| crystal | system | theory | remark | Fermi-contact hyperfine coupling a for silicon-29 [MHz] | anisotropic part b of the silicon-29 hyperfine interaction (where A∥ = a + 2b) [MHz] |
|---|---|---|---|---|---|
| diamond cubic silicon | Ge_Si–Crᵢ pair, charge +1, spin 5/2, about C2v symmetry, nucleus: Si with 4 Si at 2.33 to 2.35 Å, 4.82 Å from the atom with the most spin, mean of 2 alike | PBEsol on HSE06 geometries | the isotropic part lacks core polarization | -3.80 | -0.51 |